Calculated properties

2×1-reconstructed (100) face of silicon with one hydrogen atom chemisorbed on every dimer atom, band of the symmetric C-H stretch of CH3 bonded to N (one mode per cell) at the reacting site after the step Si-H* + Hf(NEtMe)4 → Si-NEtMe* + HfH(NEtMe)3, 1.2 nm² cell | GGA-PBEsol (remark: not checked against measurements; the product may have lower forms; rough, from few k-points) | infrared intensity (per cell, summed over both in-plane directions) 38 km/mol
hydroxylated (101) face of α-cristobalite SiO$_2$ with 4.9 OH nm⁻² present as single silanols, band of the Si-O stretch of OH bonded to Si (mixed with the bend of OH bonded to Si; motion of the slab's own bonds; 3 modes per cell) at the reacting site before the step O-H* + SiMe2(NMe2)2 → O-SiMe2(NMe2)* + HNMe2, 1.6 nm² cell | GGA-PBEsol (remark: not checked against measurements) | infrared intensity (per cell, field normal to the surface) 270 km/mol